Computed values

the reaction ScCp2Cl* → ScCpCl* + (Cp)* on Sc/Si-terminated ScSi(010) (axes c < a < b)
functional: rev-vdW-DF2
remark: DFT didn't follow the whole path
Sc-C distance in the transition state (breaking bond): 2.54 Å
magnitude of the transition state's imaginary frequency (rigid slab): 66 cm-1
net Bader charge on the adsorbate in the transition state: -0.79 e
zero-point correction to the forward barrier: -0.04 eV